a-SiO2 with an OH site density of 4.1 sites/nm², reaction O-H* + SiHCl3 → O-SiHCl2* + HCl, 1.45 nm² cell; HSE06-D3(BJ)//r²SCAN+rVV10 (remark: r2SCAN+rVV10 missed its lab check on barriers; a lower path may exist; one patch of a glass that a learned potential made; the reference surface relaxed to a lower form; the slab has a lower form); apparent activation energy relative to the separated reactants 0.19 eV
clean (111) facet of Cu, reaction RuO4 → RuO3* + O* at a full inhibitor layer of butyl(dimethylamino)dimethylsilane (bound by SiMe2(nBu)(NMe2) → SiC8H20N* + ½ H2; 1.3 per nm²), less one molecule per cell,, 1.48 nm² cell; rev-vdW-DF2//r²SCAN+rVV10 (remark: not checked against measurements); apparent activation energy relative to the separated reactants -2.05 eV; energy barrier with respect to the adsorbed state 0.75 eV; ΔETS, inhibited minus uninhibited surface, each at its best site -0.26 eV; reaction energy from the separated reactants to the adsorbed products -2.41 eV
clean (0001) facet of Co, reaction C2H5O* → C2H5* + O* at a full inhibitor layer of ethanol (bound by EtOH → C2H5O* + ½ H2; 5.4 per nm²), 1.47 nm² cell; RPBE//r²SCAN+rVV10 (remark: r2SCAN+rVV10 missed its lab check on layers' densities and losses); activation barrier 1.44 eV
clean TiN (100) facet, reaction RuO4 → RuO3* + O* at a full inhibitor layer of (dimethylamino)dimethyl(octyl)silane (bound by SiMe2(nOct)(NMe2) → SiC12H28N* + ½ H2; 1.1 per nm²), less one molecule per cell,, 1.78 nm² cell, gas at 10 Pa; transition-state theory on r²SCAN+rVV10 (remark: not checked against measurements; from a constrained structure, not a true saddle; its electronic state is in doubt; no saddle was found; other bonds change too; with estimated vibrations); log10 of net reaction events per site per second at 150 °C, disregarding competing reactions 4.3; log10 of net reaction events per site per second at 250 °C, disregarding competing reactions 4.3; log10 of net reaction events per site per second at 350 °C, disregarding competing reactions 4.2
Cl-terminated Si(100)-(2×1), one Cl per surface dimer atom, reaction Cl* + Hf(NEtMe)4 → NEtMe* + HfCl(NEtMe)3 (Hf(NEtMe)4 = tetrakis(ethylmethylamido)hafnium), 1.18 nm² cell; HSE06-D3(BJ)//r²SCAN+rVV10 (remark: not checked against measurements); net reaction energy with reactants and products at infinite separation -0.78 eV; ΔE, separated reactants → separated products, annealed surface -0.90 eV
bare W(110), reaction Mo(cht)(CO)3 → Mo(cht)(CO)2* + CO* (Mo(cht)(CO)3 = tricarbonyl(cycloheptatriene)molybdenum) at a full inhibitor layer of butylphosphonic acid (bound by BuPO3H2 → PC4H10O3* + ½ H2; 5.4 per nm²), 1.48 nm² cell, gas at 10 Pa; transition-state theory on optB88-vdW//r²SCAN+rVV10 (remark: not checked against measurements; a structure isn't fully relaxed; from a constrained structure, not a true saddle; with estimated vibrations); log k (base 10, k in s⁻¹) for the surface reaction from the adsorbed state at 250 °C -73.0
aminated monoclinic HfO2(001), with 3.8 bridging NH2 and 3.8 bridging OH per nm², reaction N-H* + MoO2Cl2 → N-MoO2Cl* + HCl, 1.06 nm² cell; optB88-vdW//r²SCAN+rVV10 (remark: r2SCAN+rVV10 missed its lab check on barriers; a higher saddle may lie on the way; the slab has a lower form); energy barrier with respect to the adsorbed state 1.11 eV; apparent activation energy relative to the separated reactants -0.57 eV
bare WC(0001), W termination, tetrakis(ethylmethylamido)hafnium adsorbed, 0.88 nm² cell; optB88-vdW//r²SCAN+rVV10 (remark: not checked against measurements; a lower, reacted state exists; crowded by its periodic images); non-dissociative adsorption energy (negative if bound) -3.62 eV
disordered RuO2 layer on Ru(0001), with 3.8 OH per nm² (a model of ruthenium's native oxide), reaction O-H* + Ru(EtCp)2 → O-Ru(EtCp)* + EtCpH (Ru(EtCp)2 = bis(ethylcyclopentadienyl)ruthenium) at a full inhibitor layer of pyridine (bound by pyridine → pyridine*; 1.9 per nm²), 1.57 nm² cell; optB88-vdW//r²SCAN+rVV10 (remark: not checked against measurements; its electronic state is in doubt; one patch of a glass that a learned potential made; the reference layer relaxed to a lower form); reaction energy from the separated reactants to the adsorbed products -0.07 eV
bare Mo(110), reaction MoCl5 → MoCl4* + Cl* at a full inhibitor layer of benzoic acid (bound by PhCOOH → C7H5O2* + ½ H2; 2.0 per nm²), 1.54 nm² cell, gas at 10 Pa; transition-state theory on optB88-vdW//r²SCAN+rVV10 (remark: not checked against measurements; the product can fall back, so it assumes a further step that takes 1 s; with estimated vibrations); log10 of net reaction events per site per second at 250 °C, disregarding competing reactions -4.7; log10 of net reaction events per site per second at 400 °C, disregarding competing reactions -3.7; log10 of net reaction events per site per second at 550 °C, disregarding competing reactions -4.7
amorphous Al2O3 with 7.2 OH per nm², carrying the product of O-H* + MoCp2H2 → O-MoH2(C5H5)* + CpH, H2 adsorbed, 1.11 nm² cell; r²SCAN+rVV10 (remark: not checked against measurements; one patch of a glass that a learned potential made; the slab has a lower form); non-dissociative adsorption energy (negative if bound) -0.11 eV
bare TiN(100) versus amorphous SiO2 with 4.1 OH per nm², initial uptake of trihydrido(trimethylamine)aluminium with no inhibitor, precursor at 10 Pa; transition-state theory on optB88-vdW//r²SCAN+rVV10 (no better than guessing on published processes) (remark: r2SCAN+rVV10 missed its lab check on sticking probabilities; first steps on ideal surfaces, not a film's selectivity; one patch of a glass that a learned potential made; the slab has a lower form; this approach missed its lab check on selectivity; uptake on TiN(100) may be too high); log₁₀(r(TiN(100))/r(SiO2)), T = 150 °C 0.0; log₁₀(r(TiN(100))/r(SiO2)), T = 250 °C 0.0
clean TiC (100) facet, reaction RuCp2 → C10H9Ru* + H* (by C-H scission; RuCp2 = bis(cyclopentadienyl)ruthenium), 1.21 nm² cell, gas at 10 Pa; transition-state theory on rev-vdW-DF2//r²SCAN+rVV10 (remark: this method missed its lab check on sticking probabilities; the product can fall back, so it assumes a further step that takes 1 s); log10 of net reaction events per site per second at 150 °C, disregarding competing reactions -3.6; log10 of net reaction events per site per second at 250 °C, disregarding competing reactions -2.9; log10 of net reaction events per site per second at 350 °C, disregarding competing reactions -3.1; log10 of net reaction events per site per second at 450 °C, disregarding competing reactions -4.4
amorphous Ta2O5 with 4.7 OH/nm², functionalized by O-H* + MoO2Br2 → O-MoO2Br* + HBr, H2 adsorbed, 1.27 nm² cell; rev-vdW-DF2//r²SCAN+rVV10 (remark: not checked against measurements; one patch of a glass that a learned potential made; the precursor's own reaction is doubtful; the reference surface relaxed to a lower form; the slab has a lower form); non-dissociative adsorption energy (negative if bound) -0.10 eV
GaN(0001) with 75% of the surface Ga atoms bearing OH and 25% bearing H2O, Mo(CO)6 adsorbed, 1.05 nm² cell; ωB97M-V//r²SCAN+rVV10 (remark: not checked against measurements; the polar slab has an unscreened field; the slab has a lower form); non-dissociative adsorption energy (negative if bound) -0.43 eV
amorphous WO3 with 4.1 OH per nm² (a model of tungsten's native oxide), reaction Mo(cht)(CO)3 → Mo(cht)(CO)2* + CO (Mo(cht)(CO)3 = tricarbonyl(cycloheptatriene)molybdenum), 1.46 nm² cell; HSE06-D3(BJ)//r²SCAN+rVV10 (remark: r2SCAN+rVV10 missed its lab check on barriers; a structure isn't fully relaxed; one patch of a glass that a learned potential made; the path was followed in a higher electronic state); energy barrier with respect to the adsorbed state 1.66 eV; apparent activation energy relative to the separated reactants 0.82 eV